| Crystal | Symmetry | System | Functional | Remark | Result | observed |
|---|---|---|---|---|---|---|
| Li$_2$CuSb | F$\bar{4}$3m | temperature: 300 | HSE | - | largest principal value of the lattice thermal conductivity tensor at 300 K (HSE06, phonon BTE) 3.52 W/(m·K); isotopically pure mean κ$_L$ at 300 K (HSE06, BTE) 3.56 W/(m·K); Γ$_{4ph}$/Γ$_{total}$ of heat-carrying phonons (HSE06, 300 K) 27 %; mean free path above which phonons carry half of the heat at 300 K (Boltzmann transport, HSE06) 10.2 nm; 300 K lattice thermal conductivity (LTC) along a from the Peierls–Boltzmann equation using HSE06 3.52 W/(m·K); BTE-calculated LTC along the b axis at 300 K using HSE06 3.52 W/(m·K) | - |
| beta-LuBO$_3$ | - | temperature: 300 | HSE | - | largest principal value of the lattice thermal conductivity tensor at 300 K (HSE06, phonon BTE) 10.06 W/(m·K); isotopically pure mean κ$_L$ at 300 K (HSE06, BTE) 9.70 W/(m·K); fractional four-phonon scattering rate Γ$_4$/Γ$_{tot}$ of heat-carrying phonons at 300 K from the HSE06 Boltzmann transport equation (BTE) 4.7 %; mean free path above which phonons carry half of the heat at 300 K (Boltzmann transport, HSE06) 53.8 nm; 300 K lattice thermal conductivity (LTC) along a from the Peierls–Boltzmann equation using HSE06 9.29 W/(m·K); BTE-calculated LTC along the b axis at 300 K using HSE06 9.29 W/(m·K) | - |
| wurtzite BP | P6$_3$mc | - | HSE | - | largest principal value of the lattice thermal conductivity tensor at 300 K (HSE06, phonon BTE) 504.61 W/(m·K) | - |
| rhombohedral LaAlO$_3$ | - | - | HSE | - | largest principal value of the lattice thermal conductivity tensor at 300 K (HSE06, phonon BTE) 10.72 W/(m·K) | - |
| Cs$_2$SrGeO$_4$ | P2$_1$/c | temperature: 300 | HSE | - | largest principal value of the lattice thermal conductivity tensor at 300 K (HSE06, phonon BTE) 0.68 W/(m·K); isotopically pure mean κ$_L$ at 300 K (HSE06, BTE) 0.64 W/(m·K); fractional four-phonon scattering rate Γ$_4$/Γ$_{tot}$ of heat-carrying phonons at 300 K from the HSE06 Boltzmann transport equation (BTE) 17.0 %; mean free path above which phonons carry half of the heat at 300 K (Boltzmann transport, HSE06) 7.0 nm; 300 K lattice thermal conductivity (LTC) along a from the Peierls–Boltzmann equation using HSE06 0.59 W/(m·K); BTE-calculated LTC along the b axis at 300 K using HSE06 0.64 W/(m·K) | - |
| AlSbO$_4$ | Cmmm | temperature: 300 | HSE | - | largest principal value of the lattice thermal conductivity tensor at 300 K (HSE06, phonon BTE) 58.49 W/(m·K); isotopically pure mean κ$_L$ at 300 K (HSE06, BTE) 44.70 W/(m·K); fractional four-phonon scattering rate Γ$_4$/Γ$_{tot}$ of heat-carrying phonons at 300 K from the HSE06 Boltzmann transport equation (BTE) 2.6 %; mean free path above which phonons carry half of the heat at 300 K (Boltzmann transport, HSE06) 72.6 nm; 300 K lattice thermal conductivity (LTC) along a from the Peierls–Boltzmann equation using HSE06 47.34 W/(m·K); BTE-calculated LTC along the b axis at 300 K using HSE06 26.90 W/(m·K) | - |
| AlN | F$\bar{4}$3m | temperature: 300 | HSE | - | largest principal value of the lattice thermal conductivity tensor at 300 K (HSE06, phonon BTE) 313.65 W/(m·K); isotopically pure mean κ$_L$ at 300 K (HSE06, BTE) 313.97 W/(m·K); fractional four-phonon scattering rate Γ$_4$/Γ$_{tot}$ of heat-carrying phonons at 300 K from the HSE06 Boltzmann transport equation (BTE) 2.0 %; mean free path above which phonons carry half of the heat at 300 K (Boltzmann transport, HSE06) 168.3 nm; 300 K lattice thermal conductivity (LTC) along a from the Peierls–Boltzmann equation using HSE06 313.65 W/(m·K); BTE-calculated LTC along the b axis at 300 K using HSE06 313.65 W/(m·K) | AlN (2H, P63mc): thermal conductivity 285 W/(m K) |
| ScTa$_3$S$_6$ | R32 | temperature: 300 | HSE | - | largest principal value of the lattice thermal conductivity tensor at 300 K (HSE06, phonon BTE) 37.45 W/(m·K); isotopically pure mean κ$_L$ at 300 K (HSE06, BTE) 29.25 W/(m·K); fractional four-phonon scattering rate Γ$_4$/Γ$_{tot}$ of heat-carrying phonons at 300 K from the HSE06 Boltzmann transport equation (BTE) 3.0 %; mean free path above which phonons carry half of the heat at 300 K (Boltzmann transport, HSE06) 148.4 nm; 300 K lattice thermal conductivity (LTC) along a from the Peierls–Boltzmann equation using HSE06 37.45 W/(m·K); BTE-calculated LTC along the b axis at 300 K using HSE06 37.45 W/(m·K) | - |
| Al$_2$Ti$_2$SiO$_9$ | C2/c | temperature: 300 | HSE | - | largest principal value of the lattice thermal conductivity tensor at 300 K (HSE06, phonon BTE) 4.10 W/(m·K); isotopically pure mean κ$_L$ at 300 K (HSE06, BTE) 3.51 W/(m·K); fractional four-phonon scattering rate Γ$_4$/Γ$_{tot}$ of heat-carrying phonons at 300 K from the HSE06 Boltzmann transport equation (BTE) 18.8 %; mean free path above which phonons carry half of the heat at 300 K (Boltzmann transport, HSE06) 8.8 nm; 300 K lattice thermal conductivity (LTC) along a from the Peierls–Boltzmann equation using HSE06 2.91 W/(m·K); BTE-calculated LTC along the b axis at 300 K using HSE06 4.10 W/(m·K) | - |
| LuCu6Ta7O22 | C2 | temperature: 300 | HSE | - | largest principal value of the lattice thermal conductivity tensor at 300 K (HSE06, phonon BTE) 3.06 W/(m·K); isotopically pure mean κ$_L$ at 300 K (HSE06, BTE) 2.76 W/(m·K); fractional four-phonon scattering rate Γ$_4$/Γ$_{tot}$ of heat-carrying phonons at 300 K from the HSE06 Boltzmann transport equation (BTE) 10.9 %; mean free path above which phonons carry half of the heat at 300 K (Boltzmann transport, HSE06) 10.8 nm; 300 K lattice thermal conductivity (LTC) along a from the Peierls–Boltzmann equation using HSE06 2.76 W/(m·K); BTE-calculated LTC along the b axis at 300 K using HSE06 3.06 W/(m·K) | - |
| ordered ZnSn$_{0.5}$Si$_{0.5}$N$_2$ | Pmn2$_1$ | - | HSE | - | largest principal value of the lattice thermal conductivity tensor at 300 K (HSE06, phonon BTE) 43.23 W/(m·K) | - |
| Li$_2$MgCrRe$_2$B$_6$P$_{12}$ | Cm | temperature: 300 | HSE | - | largest principal value of the lattice thermal conductivity tensor at 300 K (HSE06, phonon BTE) 15.86 W/(m·K); isotopically pure mean κ$_L$ at 300 K (HSE06, BTE) 11.63 W/(m·K); fractional four-phonon scattering rate Γ$_4$/Γ$_{tot}$ of heat-carrying phonons at 300 K from the HSE06 Boltzmann transport equation (BTE) 8.1 %; mean free path above which phonons carry half of the heat at 300 K (Boltzmann transport, HSE06) 57.1 nm; 300 K lattice thermal conductivity (LTC) along a from the Peierls–Boltzmann equation using HSE06 15.86 W/(m·K); BTE-calculated LTC along the b axis at 300 K using HSE06 15.35 W/(m·K) | - |
| Na$_2$Cd$_3$SnO$_6$ | Fddd | temperature: 300 | HSE | - | largest principal value of the lattice thermal conductivity tensor at 300 K (HSE06, phonon BTE) 2.08 W/(m·K); isotopically pure mean κ$_L$ at 300 K (HSE06, BTE) 1.81 W/(m·K); fractional four-phonon scattering rate Γ$_4$/Γ$_{tot}$ of heat-carrying phonons at 300 K from the HSE06 Boltzmann transport equation (BTE) 20.7 %; mean free path above which phonons carry half of the heat at 300 K (Boltzmann transport, HSE06) 6.6 nm; 300 K lattice thermal conductivity (LTC) along a from the Peierls–Boltzmann equation using HSE06 2.08 W/(m·K); BTE-calculated LTC along the b axis at 300 K using HSE06 1.86 W/(m·K) | - |
| Cs2TiSnW2O8(AsO4)2 | P1 | - | HSE | - | largest principal value of the lattice thermal conductivity tensor at 300 K (HSE06, phonon BTE) 0.85 W/(m·K) | - |
| La$_2$(SeO$_3$)$_3$ | Cc | - | HSE | - | largest principal value of the lattice thermal conductivity tensor at 300 K (HSE06, phonon BTE) 1.26 W/(m·K) | - |
| Li$_2$YScC$_2$ | P$\bar{4}$m2 | temperature: 300 | HSE | - | largest principal value of the lattice thermal conductivity tensor at 300 K (HSE06, phonon BTE) 22.40 W/(m·K); isotopically pure mean κ$_L$ at 300 K (HSE06, BTE) 21.99 W/(m·K); fractional four-phonon scattering rate Γ$_4$/Γ$_{tot}$ of heat-carrying phonons at 300 K from the HSE06 Boltzmann transport equation (BTE) 8.8 %; mean free path above which phonons carry half of the heat at 300 K (Boltzmann transport, HSE06) 58.6 nm; 300 K lattice thermal conductivity (LTC) along a from the Peierls–Boltzmann equation using HSE06 22.40 W/(m·K); BTE-calculated LTC along the b axis at 300 K using HSE06 22.40 W/(m·K) | - |
| CuAl$_2$Si$_2$As$_5$ | C2 | - | HSE | - | largest principal value of the lattice thermal conductivity tensor at 300 K (HSE06, phonon BTE) 25.05 W/(m·K) | - |
| Pb3As4O9 | R3m | temperature: 300 | HSE | - | largest principal value of the lattice thermal conductivity tensor at 300 K (HSE06, phonon BTE) 1.08 W/(m·K); isotopically pure mean κ$_L$ at 300 K (HSE06, BTE) 1.05 W/(m·K); fractional four-phonon scattering rate Γ$_4$/Γ$_{tot}$ of heat-carrying phonons at 300 K from the HSE06 Boltzmann transport equation (BTE) 14.6 %; mean free path above which phonons carry half of the heat at 300 K (Boltzmann transport, HSE06) 19.8 nm; 300 K lattice thermal conductivity (LTC) along a from the Peierls–Boltzmann equation using HSE06 1.08 W/(m·K); BTE-calculated LTC along the b axis at 300 K using HSE06 1.08 W/(m·K) | - |
| VB$_2$O$_4$ | C2/c | temperature: 300, grain: 20 | HSE | without scattering by spins | largest principal value of the lattice thermal conductivity tensor at 300 K (HSE06, phonon BTE) 47.79 W/(m·K); isotopically pure mean κ$_L$ at 300 K (HSE06, BTE) 39.64 W/(m·K); 300 K lattice thermal conductivity (LTC) along a from the Peierls–Boltzmann equation using HSE06 35.28 W/(m·K); BTE-calculated LTC along the b axis at 300 K using HSE06 36.65 W/(m·K); HSE06 κ$_{ph}$(300 K) along the crystallographic c axis from the Peierls–Boltzmann equation 47.72 W/(m·K) | - |
| SnW$_2$O$_8$ | P2/c | - | HSE | - | largest principal value of the lattice thermal conductivity tensor at 300 K (HSE06, phonon BTE) 10.67 W/(m·K) | - |
| CaSiTeO$_6$ | P$\bar{6}$c2 | - | HSE | - | largest principal value of the lattice thermal conductivity tensor at 300 K (HSE06, phonon BTE) 21.89 W/(m·K) | - |
| irarsite (IrAsS) | P2$_1$3 | temperature: 300 | HSE | - | largest principal value of the lattice thermal conductivity tensor at 300 K (HSE06, phonon BTE) 46.35 W/(m·K); isotopically pure mean κ$_L$ at 300 K (HSE06, BTE) 46.94 W/(m·K); fractional four-phonon scattering rate Γ$_4$/Γ$_{tot}$ of heat-carrying phonons at 300 K from the HSE06 Boltzmann transport equation (BTE) 1.8 %; mean free path above which phonons carry half of the heat at 300 K (Boltzmann transport, HSE06) 238.7 nm; 300 K lattice thermal conductivity (LTC) along a from the Peierls–Boltzmann equation using HSE06 46.35 W/(m·K); BTE-calculated LTC along the b axis at 300 K using HSE06 46.35 W/(m·K) | - |
| LiSr4CeCd4As7 | R3m | temperature: 300 | HSE | - | largest principal value of the lattice thermal conductivity tensor at 300 K (HSE06, phonon BTE) 2.77 W/(m·K); isotopically pure mean κ$_L$ at 300 K (HSE06, BTE) 2.32 W/(m·K); fractional four-phonon scattering rate Γ$_4$/Γ$_{tot}$ of heat-carrying phonons at 300 K from the HSE06 Boltzmann transport equation (BTE) 7.8 %; mean free path above which phonons carry half of the heat at 300 K (Boltzmann transport, HSE06) 19.6 nm; 300 K lattice thermal conductivity (LTC) along a from the Peierls–Boltzmann equation using HSE06 2.77 W/(m·K); BTE-calculated LTC along the b axis at 300 K using HSE06 2.77 W/(m·K) | - |
| α-BeO | - | temperature: 300 | HSE | - | largest principal value of the lattice thermal conductivity tensor at 300 K (HSE06, phonon BTE) 390.26 W/(m·K); isotopically pure mean κ$_L$ at 300 K (HSE06, BTE) 396.25 W/(m·K); fractional four-phonon scattering rate Γ$_4$/Γ$_{tot}$ of heat-carrying phonons at 300 K from the HSE06 Boltzmann transport equation (BTE) 4.9 %; mean free path above which phonons carry half of the heat at 300 K (Boltzmann transport, HSE06) 104.6 nm; 300 K lattice thermal conductivity (LTC) along a from the Peierls–Boltzmann equation using HSE06 390.26 W/(m·K); BTE-calculated LTC along the b axis at 300 K using HSE06 390.26 W/(m·K) | thermal conductivity 370 W/(m K) (bromellite, in the basal plane) |